Computed values

Within HISS, NaCaLaCl6 in P3 is found to have a calculated smallest direct gap of 6.803 eV, a shear modulus (Hill average) of 19.17 GPa, a Young's modulus (Hill average) of 49.92 GPa, an elastic constant C11 of 63.51 GPa, an elastic constant C12 of 26.45 GPa and an elastic constant C13 of 34.03 GPa.